Calculated properties

PBE+D3(BJ) gives a neutral vacant Mg site (site 2 of 4) in ordered MgS0.25Te0.75 [No. 156] (32-site supercell) (remark: doubtful: the moment doesn't fit the electron count, so bands are partly filled on this k-mesh) a theoretical widest gap near the Fermi level of 1.829 eV and a theoretical gap between filled and empty levels of 0.000 eV.

HSE06@PBE gives a Si-for-Hf substitution in SnHfO4 [No. 65] (1 in every 4 substituted) a theoretical widest gap near the Fermi level of 4.242 eV and a theoretical gap between filled and empty levels of 4.242 eV.

BLYP predicts that a neutral vacant P site in Ca3PI3 [No. 214] (28-site supercell) has a theoretical widest gap near the Fermi level of 1.195 eV and a theoretical gap between filled and empty levels of 0.000 eV.

LDA gives a neutral vacant Sn site in ZrSn3S8 [No. 166] (24-site supercell) a theoretical widest gap near the Fermi level of 0.686 eV and a theoretical gap between filled and empty levels of 0.686 eV.